According to r²SCAN on HSE06 geometries, Pd replacing Ti (Pd_Ti) in tetragonal SrTiO3 (charge -1, spin 1/2, about C1 symmetry, nucleus: O with 1 Ti at 1.93 Å, 1 Pd at 2.00 Å and 4 Sr at 2.65 to 2.83 Å, 2.0 Å from the atom with the most spin) (remark: some of the distortion may be the host's own; in a test radical the isotropic part was over 25% off the all-electron value) has a ¹⁷O isotropic hyperfine coupling constant of -20.7 MHz and an anisotropic ¹⁷O hyperfine coupling constant b (A∥ = a + 2b) of -3.52 MHz.

According to HSE06 hybrid DFT, K replacing Si (K_Si) in Si2CN4 in No. 41 has a most positive thermodynamically stable charge state of 3 e and a lowest stable defect charge state of -3 e.

At the r²SCAN+rVV10 level, a surface Co atom (bonded to 9 Co, and to Cl of the adsorbate; level with the adsorbate-free surface's top heavy atom; one of 8 alike) beside reacted WCl6 (split into Cl4W (on Co) and 2 × Cl (on Co)) on bare Co(0001) slab (surface coverage 1.19 nm⁻²) (remark: other products may be lower) shows a minimum Co–Co bond length of 2.40 angstrom, a d_max(Co–Co) of 2.53 angstrom and a surface–adsorbate Co–Cl bond length of 2.61 angstrom.

At the RPBE//rev-vdW-DF2 level, CoCp2 adsorbed on Co/Si-terminated CoSi(100) precovered with 6.4 Cl per nm² (1.56 nm² cell) (remark: the same calculation in rev-vdW-DF2 missed its lab check on clean surfaces; includes a transfer of charge that depends on the cell, and is probably overstated; it binds differently on the clean surface) shows a coverage-induced change in adsorption energy from the clean surface (positive if weaker) of -0.86 eV.

At the PW6B95-D3(BJ)//ωB97X-D3(BJ) level, the gas-phase oxidative addition MoHCp(CO)2 + H2O → MoH2Cp(OH)(CO)2 (remark: the same calculation in ωB97M-V missed its lab check on transition metals' reaction enthalpies) shows an enthalpy of reaction at 298 K of -28.6 kJ mol⁻¹.

According to DFT (PBEsol), Bi–K co-substituted SrZrO3 perovskite, 1 Bi + 1 K on Sr sites in a 8-f.u. cell (lowest-energy configuration found, zero stress, space group P1, pseudocubic axes with a ≤ b ≤ c) (remark: not checked against measurements; functionals give different space groups; the cell is polar, so this may be a frozen ferroelectric's response; includes local shifts around the defects) has an ionic polarization calculated from formal charges of 7.9 μC cm⁻².

According to r²SCAN-D4//ωB97X-D3(BJ), the ligand redistribution Mo(CH2CHCH2)4(g) + AlCl3(g) → Mo(CH2CHCH2)3Cl(g) + Al(CH2CHCH2)Cl2(g) (remark: not checked against measurements) has an enthalpy of reaction at 298 K of 64.0 kJ mol⁻¹.

According to r²SCAN+rVV10, Sr/Nb-codoped HfO2 in the antipolar Pbca phase, 3.12 cation% Sr and 6.25 cation% Nb (σ = 0, single SQS configuration, Hf29Nb2SrO64) has an effective coordination number of O of 3.4 and an average bond length of O of 2.127 angstrom.

At the r²SCAN+rVV10 on rev-vdW-DF2 geometries level, an ordered monolayer of the amine C8H19N (R-NH2 → RNH2*, R = octyl) on bare MgO(100) surface (surface density 3.25 molecules per nm², 2 in each cell) (remark: not checked against measurements) shows a grafting energy per molecule from the vapour onto the ungrafted surface (favourable when negative) of -1.27 eV.

According to r2SCAN meta-GGA, AlP (F-43m) with Sn on 6.25% of the Al sites (1.5×10²¹ cm⁻³) (periodic array of neutral dopants, at the undoped r2SCAN lattice, no spin-orbit coupling) (remark: not checked against measurements) has an ε_F − ε_c for the undoped host with a jellium background at matched electron concentration of 0.521 eV.

At the TASK level, an O vacancy with added 2 H near the interface of Al2SiO5 on GaN(0001) (0.8 Å into the amorphous Al2SiO5 from interface 1, the Ga face, (0001), of GaN against Al2SiO5) (remark: one site in one model; shallow levels aren't counted; the passivant doesn't stay bonded at the defect; its depth differs with its charge) shows a stable charge state at the VBM of GaN of 4 e and a stable charge state at the CBM of GaN of 2 e.

At the RPBE level, monoclinic CoGe (remark: not checked against measurements) shows a resistivity–mean free path product ρλ, xx component along a, constant-λ approximation of 32.8 ×10⁻¹⁶ Ω m², a ρ_yy λ along b in the constant-mean-free-path approximation of 6.29 ×10⁻¹⁶ Ω m², a (ρλ)_zz, constant mean free path of 19.2 ×10⁻¹⁶ Ω m², a (ρλ)_xz, constant mean free path of 1.21 ×10⁻¹⁶ Ω m² and a product of bulk resistivity and electron mean free path, averaged over current directions, with constant mean free path of 12.4 ×10⁻¹⁶ Ω m².

According to HSE06 ΔSCF on r²SCAN+rVV10 geometries, an O atom (in C4H10AlO4; bonded to C and O; accepting an H bond from O) of the adsorbed product of the step O-AlMe(OiPr)* + O3 → O-Al(OiPr)(OOOMe)* (earlier: AlMe2(OiPr) monomer binds at O-H and loses Me as CH4) on hydroxylated (0001) surface of α-Al2O3 with a bridging OH density of 15.3 nm⁻² (surface coverage 0.73 nm⁻²) (remark: not checked against measurements; the product may have lower forms; less sure, as electrons probably drifted into a level that the hole pulls down) has a ΔBE(O 1s) vs. O bonded to O in O3(g) of -3.98 eV.

At the HSE06 hybrid DFT level, a regular Si-Si bond with added H near the interface of SiO2 on Si0.75Ge0.25(001) strained to Si (1.6 Å into the Si0.75Ge0.25 from interface 1) (remark: one site in one model; its depth differs with its charge; not checked against measurements) shows a binding energy of H relative to a free H atom (positive if bound), charge state 0 before and after binding of 0.92 eV and a binding energy relative to an isolated H atom with the Fermi level at the conduction band minimum of Si0.75Ge0.25 (positive = bound) of 1.30 eV.

At the optB86b-vdW on r²SCAN geometries level, Li on Si's site in NiSi2 in Fm-3m (rich limits set by the pure elements or spontaneous vacancies, ignoring other compounds) (remark: not checked against measurements; may not be converged with the cell's size) shows a dissolution energy of Li from bulk Li (Ni-rich) of -1.40 eV and a dissolution energy of Li from bulk Li (Si-rich) of -0.91 eV.

At the ωB97X-D3(BJ) level, the gas-phase protonolysis TS for Hf(OH)I3 + H2O → Hf(OH)2I2 + HI (on the S = 0 spin surface) shows a bond-forming H···I distance of 1.71 angstrom and a Mayer bond order of the developing hydrogen–iodine bond of 0.76.

At the r²SCAN on r²SCAN+rVV10 geometries level, a C atom (bonded to H and 2 C, and to O of the surface) of intact adsorbed CpH on Ir(111) with a quarter monolayer of O adsorbed at fcc hollows in a (2×2) pattern (surface coverage 0.98 nm⁻²) (remark: a bond of the surface opens) shows a C Bader charge (ground state) of 0.49 e, a Q_Bader of C (final state, incl. core-hole charge) of -0.53 e and a core-hole-induced increase in the adsorbate's Bader electron count (overestimates CT) of 1.02.

At the DD-PBE0 on HSE06 geometries level, the Sr–vacancy complex (Sr_Zr–Va_O) in monoclinic ZrO2 (charge -1, spin 1/2, on the O site with 3 Zr at a mean 2.09 Å, about C1 symmetry, nucleus: Zr with 7 O at 2.04 to 2.29 Å, 3.53 Å from the atom with the most spin) shows a ∫(ρ↑ − ρ↓) dV over the atom's Voronoi cell of 0.006 electrons.

According to ωB97M-V/C-PCM//B3LYP-D4, the aqueous cleavage of the Ge-Si bond of GeH(SiH3)(OH)-SiH3 (a cluster model of SiGe) by water (helped by H3PO4) (3 further explicit waters, etchant at 1 mol/L, direct path with no adduct) (remark: this method missed its lab check) has a ΔG of the reactant complex vs. separated reactants (25 °C) of 28.7 kJ mol⁻¹, a Gibbs free energy of the first transition state (Ge–O formation, Ge–Si cleavage and H transfer) relative to the separated reactants at 25 °C of 176.0 kJ mol⁻¹, a Gibbs energy of the first intermediate relative to the separated reactants, with the bond broken and a new group on the center, 25 °C of 175.2 kJ mol⁻¹, a second-intermediate free energy referenced to the free reactants (bond broken, entering group bonded to the centre, 25 °C) of 174.8 kJ mol⁻¹ and a product-complex free energy at 25 °C, referenced to the free reactants of -3.3 kJ mol⁻¹.

At the LAK on r²SCAN geometries level, a Zn atom (bonded to 4 O; 2.46 Å from the defect) at interstitial H (charge -1; as H on metal; nearest metals Zn at 1.6 Å, In at 1.9 Å, Zn at 2.4 Å, Zn at 2.5 Å and Ga at 2.9 Å) in amorphous In-Ga-Zn oxide (In:Ga:Zn = 2:1:3) (remark: such values missed their lab check; a learned potential made the glass; usually not the lowest form at this charge) shows a C_Q(⁶⁷Zn) of 14.5 MHz.

At the r²SCAN with a full core hole level, an O atom (neighbours Ga at 1.80 Å (which has 4 O), In at 2.09 Å (5 O), In at 2.25 Å (6 O)) in amorphous In-Ga-Zn oxide (In:Ga:Zn = 1:2:1) (defect-free, quenched sample 7, 1 eV broadening, energy scale calibrated to ZnO's measured peak) (remark: not checked against measurements; a learned potential made the glass) shows an O K-edge XAS peak cross-section (1st of 3 peaks) of 0.92 Mb, an O K-edge XAS intensity at the top of peak 2 of 3 (as a cross section) of 1.07 Mb and an O K-edge NEXAFS cross section at the 3rd of 3 maxima of 0.31 Mb.

According to r2SCAN meta-GGA, Cl diffusion along the coincidence-site-lattice interface between Rh(111) and O-terminated α-quartz SiO2(0001) (13:4 coincidence cell, rotation angle 13.9°, SiO2 strained by -1.5% and -1.5%) (remark: this method missed its lab check; an idealized interface) has a relative energy of substitutional Cl, referenced to the most stable Cl state there of 0.33 eV.

According to r2SCAN meta-GGA, an O atom (bonded to 1 Ga and 2 Zn; 3.85 Å from the defect) at interstitial H (charge +1; as a hydroxyl; nearest metals Ga at 2.4 Å, Zn at 2.6 Å, Ga at 3.2 Å, Zn at 3.4 Å and Zn at 3.6 Å) in amorphous gallium-zinc oxide (1:1 Ga:Zn) (remark: not checked against measurements; a learned potential made the glass; includes a lasting rearrangement of the glass; without the cell's charged background, about 0.2 eV higher per unit of positive charge; with the core hole its sign may differ) has a ΔE_B(O 1s, initial state) with respect to the pristine-film O average of -0.36 eV and an initial-state contribution to the O 1s binding energy shift, referenced to the same atom with no defect present of 0.23 eV.

According to TASK, O_i near the a-Al2O3/a-InGa3Zn2O8 interface (0.8 Å past interface 1 into the amorphous InGa3Zn2O8, for q = +1 bound to 1 O + 1 Zn, for q = -2 bound to 1 Al + 1 Ga + 1 Zn) (remark: one site in one model; the glass itself may hold the carrier; includes a wider rearrangement of the stack; the defect moves or rebonds away from this site; not converged with the cell's size; its depth differs with its charge; the same calculation in HSE06 missed its lab check) has a trap energy E_T − E_V for the 0/-2 transition, with respect to the a-InGa3Zn2O8 valence band of 0.96 eV.

According to ωB97M-V with measured sublimation enthalpies, the reaction WF6(g) + 2 (CH3)2NNH2(g) → W(cr) + 2 CH3NCH2(g) + N2(g) + 6 HF(g) (remark: this method missed its lab check) has a ΔH_298K for the reaction of 2.09 eV.

At the ωB97M-V//r²SCAN+rVV10 level, CF2/anatase-TiO2(001), clean surface (coverage 0.78 per nm², reacted: split into CF (on O and Ti) and F (on Ti), 1 C-F bond opened) (remark: not checked against measurements; the real surface's reconstruction is left out; the surface is metastable, as it has a lower form; other products may be lower) shows a reactive chemisorption energy, gas-phase reference (negative = exothermic) of -3.46 eV.

At the HSE06 hybrid DFT level, the N–Zr complex (N_O–Zr_Hf) in ferroelectric orthorhombic HfO2 (charge 0, spin 1/2, on the O site with 3 Hf at a mean 2.10 Å, about C1 symmetry, nucleus: N with 2 Hf at 2.10 to 2.18 Å and 1 Zr at 2.19 Å, part of the defect and with the most spin) (remark: the electron may be partly the host's own) shows a ¹⁴N A-tensor eigenvalue of smallest magnitude of -18.0 MHz, an intermediate-magnitude principal value of the ¹⁴N hyperfine tensor of -18.7 MHz, a largest-magnitude principal value of the ¹⁴N hyperfine tensor of 92.5 MHz and a core-polarization contribution to the ¹⁴N isotropic hyperfine coupling constant of -37.5 MHz.

According to transition-state theory on rev-vdW-DF2//r²SCAN+rVV10, the reaction N2H4(g) + C2H5* → N2H3* + C2H6(g) (exchange with a surface group; the molecule's H atom bonds to the surface group's C atom, and the rest of the molecule stays on the surface) at a surface Ga atom on otherwise clean GaN(10-10) surface (neighbouring N capped by H, 1.32 nm² simulation cell) (remark: not checked against measurements) has a lg(r/s⁻¹) per free surface site, gas → TS, 1 Torr, 700 °C of 1.6, a lg(r/s⁻¹) per free surface site, gas → TS, 1 Torr, 900 °C of 1.6, a lg(r/s⁻¹) per free surface site, gas → TS, 1 Torr, 1100 °C of 1.7, a log10 of the rate constant in s⁻¹ from the adsorbed state at 700 °C of 3.9, a log10 of the rate constant in s⁻¹ from the adsorbed state at 900 °C of 5.6 and a log10 of the rate constant in s⁻¹ from the adsorbed state at 1100 °C of 6.8.

At the HSE06 hybrid DFT level, Al replacing Zr (Al_Zr) in HfZrO4 in No. 7 (spin magnetic moments of 2 and 1 μB in charge states +1 and 0, respectively) (remark: the same atoms are lower as another defect; the host also self-traps holes; from an extrapolated curve; such barriers missed their lab check, and real ones can be far lower) shows a classical h⁺ capture barrier (CCD curve crossing, q_initial = 0) of 0.08 eV and a Marcus activation energy for hole capture by the defect in charge state 0 of 0.09 eV.

According to optB88-vdW//rev-vdW-DF2, the dissociation of adsorbed NHNH into adsorbed NHN and H on Rh(100) (remark: the same calculation in rev-vdW-DF2 missed its lab check) has a forward activation barrier from the adsorbed reactant of 1.18 eV and a transition-state level on the energy profile, with the gas-phase reactant as zero of -1.87 eV.

According to BEEF-vdW on rescaled rev-vdW-DF2 geometries, the (10-11) face of ruthenium with one arsenic atom incorporated substitutionally in its first atomic layer (remark: the same calculation in rev-vdW-DF2 missed its lab check on pure metals) has a substitutional impurity formation energy (μ_As set by gaseous AsH3 minus 3/2 H2, μ_Ru by bulk solid Ru) of -2.40 eV and a ΔE_seg (this site minus the equivalent site at 4.4 Å depth) of -2.42 eV.

According to dielectric-dependent range-separated hybrid r²SCAN, C on an outer N site in free-standing monolayer MoSi2N4 (remark: a shallow level, mostly set by the cell's size; depends on the cell's size; such values missed their lab check) has a charge-state transition level (0/-) referenced to the VBM of 0.77 eV, a charge-state transition level (0/-) under the CBM of 2.08 eV and a vacuum-aligned ε(0/-1) of -5.26 eV.